First-principles data

compound; case; functional; remark; quadrupole coupling C_Q of ⁷¹Ga [MHz]
amorphous indium-gallium oxide (1:5 In:Ga); "Ga atom (bonded to 4 O; 3.56 Å from the defect) at interstitial H (charge -1; as H on metal; nearest metals Ga at 1.9 Å, In at 1.9 Å, Ga at 3.0 Å, Ga at 3.2 Å and Ga at 3.5 Å)"; HSE06 on r2SCAN geometries; "such values missed their lab check; a learned potential made the glass; usually not the lowest form at this charge"; 21.1